Simulation summary

- Al8C3N4 [R-3m]: r2SCAN+D4 mean density of states in a window of roughly ±0.4 eV centred on EF 0.082 states/eV per atom
- NbRuPt₂ [P4/mmm, #123]: HISS mean density of states in a window of roughly ±0.4 eV centred on EF 0.454 states/eV per atom
- Tl₄SSe [P1̄, #2]: optB88-vdW mean density of states in a window of roughly ±0.4 eV centred on EF 0.096 states/eV per atom
- Ba₂CuN₂ [I4/mmm, #139], Ba-site Sr (SrBa), 1/10 substitution: r²SCAN mean density of states in a window of roughly ±0.4 eV centred on EF 0.593 states/eV per atom
- Ag₅CuSn₂ [Fmm2, #42], neutral missing Cu atom (VCu), simulation box of 32 atoms: HISS mean density of states in a window of roughly ±0.4 eV centred on EF 0.248 states/eV per atom
- La8As3PSe4 [R-3m], Cl substituting for Se (site 1 of 2), 1 in 8: r2SCAN+rVV10 mean density of states in a window of roughly ±0.4 eV centred on EF 0.437 states/eV per atom
- D019 WIr₃, Ir-site Sc (ScIr), 1/18 substitution: PBEsol mean density of states in a window of roughly ±0.4 eV centred on EF 0.607 states/eV per atom
- CsCl-type FeSi, Si-site vanadium, 1/16 substitution: r²SCAN (remark: doubtful: the average over energy may be far from the value at the Fermi level itself, and can even change the other way) mean density of states in a window of roughly ±0.4 eV centred on EF 0.686 states/eV per atom